DFT results

HSE06-D3//r2SCAN+rVV10 run on H₂S on GaN(10-10) with every top Ga capped by one OH and every top N capped by one H, associative (non-dissociative) adsorption at 1.01 nm⁻² (remark: not checked against measurements) finished: adsorption energy (negative if bound) = -0.46 eV
RPBE-D3//r2SCAN+rVV10 run on AlMe2(OiPr) adsorbed on β-Si3N4(0001) with 6.0 F and 6.0 NH per nm², associative (non-dissociative) adsorption at 0.67 nm⁻² (remark: not checked against measurements; counts from the monomer, though the vapour can be largely dimers; at best metastable, as a reacted form is lower in r2SCAN+rVV10) finished: adsorption energy (negative if bound) = -0.75 eV
ωB97M-V//r2SCAN+rVV10 run on Si(100)-(2×1) with one H on each dimer atom and adsorbed SiF₄, associative (non-dissociative) adsorption at 0.85 nm⁻² (remark: not checked against measurements) finished: adsorption energy (negative if bound) = -0.27 eV
r2SCAN+rVV10//rev-vdW-DF2 run on SiCl3CH2CHCH2 adsorbed on Si-terminated MnP-type RhSi(011) (axes b < a < c) (remark: the same calculation in rev-vdW-DF2 missed its lab check) finished: adsorption energy (negative if bound) = -1.25 eV, formation energy (against CH4(g), SiH4(g), HCl(g) and H2(g)) = -0.59 eV